Simulation summary

Calculations on perovskite lanthanum indate(001) (2 O termination above O) with r²SCAN yield a calculated E_gap at the surface of 2.80 eV.
Calculations on the (100) surface of ramsdellite TiO2 in Pnma (ending in O over Ti) with r²SCAN yield a calculated E_gap at the surface of 2.95 eV.
Calculations on pyroxene-type BiGaO3(001) (half a layer of O termination above Ga) with r²SCAN yield a calculated E_gap at the surface of 2.40 eV.
Calculations on BiGa2S4(100) in #126 (2 S termination above BiGa2) with r²SCAN yield a calculated E_gap at the surface of 2.15 eV.
Calculations on BaAl4Se7(010) in #7 (Se (out of 3 Se) termination above Se) with r2SCAN+rVV10 yield a calculated E_gap at the surface of 2.22 eV.
Calculations on half-Heusler ThNiSn(100) (half a layer of Ni termination above ThSn) with r²SCAN yield a calculated E_gap at the surface of 0.00 eV.
Calculations on the (001) surface of V2O5 in C2/m (ending in O over V) with r²SCAN yield a calculated E_gap at the surface of 2.04 eV.
With r²SCAN, we obtain for La6IrO12(0001) in #148 (3 O termination above 3 O and 3 La) a calculated E_gap at the surface of 0.87 eV.
With r²SCAN, we obtain for Sr3Al3Ge2SbO14(10-10) in #150 (O termination above Sr) a calculated E_gap at the surface of 3.16 eV.
Calculations on the (100) surface of CrO(SeO4) in P-1 (ending in half a plane of O over Se, O, half a plane of O and O) with r²SCAN yield a calculated E_gap at the surface of 0.39 eV.
Calculations on MnAlSi(110) in #107 (MnAlSi termination above MnAlSi) with r²SCAN yield a calculated E_gap at the surface of 0.00 eV.
With r²SCAN, we obtain for the (10-12) surface of strontium hexaaluminate (SrAl12O19) in #194 (half a layer of Al termination above AlO) a calculated E_gap at the surface of 0.00 eV.
Calculations on BiScS3(001) in #11 (S termination above Bi) with r2SCAN+rVV10 yield a calculated E_gap at the surface of 1.34 eV.
With r2SCAN+U, we obtain for Cs2Ni(NO3)4(001) in #2 (CsO termination above O) a calculated E_gap at the surface of 3.37 eV.
With r²SCAN, we obtain for the (01-13) surface of Ca3Cu2Zn2P4 in P-3m1 (ending in Zn over P) a calculated E_gap at the surface of 0.02 eV.
Calculations on the (10-1) surface of gadolinium oxyorthosilicate (Gd2SiO5) in #14 (O termination above 2 O) with r²SCAN yield a calculated E_gap at the surface of 4.13 eV.
Calculations on calcite-type iron borate(10-11) in #167 (half a layer of Fe termination above O) with r2SCAN+U yield a calculated E_gap at the surface of 2.15 eV.
With r²SCAN, we obtain for CaMg5As4(10-10) in #164 (half a layer of CaMg termination above Mg2As2) a calculated E_gap at the surface of 1.27 eV.
With r2SCAN+rVV10, we obtain for the (10-2) surface of ammonium metaarsenite (NH4AsO2) in #14 (H termination above N) a calculated E_gap at the surface of 4.05 eV.
With r²SCAN, we obtain for BiTiSbO6(0001) in #163 (half a layer of Bi termination above 3 O) a calculated E_gap at the surface of 2.07 eV.
With r²SCAN, we obtain for the (001) surface of magnesium pyrovanadate (Mg2V2O7) in #15 (Mg termination above O) a calculated E_gap at the surface of 3.41 eV.
With r2SCAN+rVV10, we obtain for the (001) surface of scandium(III) telluride (Sc2Te3) in #70 (ScTe2 termination above Sc2Te2) a calculated E_gap at the surface of 0.24 eV.
Calculations on AgCdAlTe3(010) in #8 (AgCdAlTe3 termination above AgCdAlTe3) with r2SCAN+rVV10 yield a calculated E_gap at the surface of 0.92 eV.
Calculations on LiCa3OsO6(10-11) in #167 (half a layer of LiCa termination above O) with r²SCAN yield a calculated E_gap at the surface of 1.22 eV.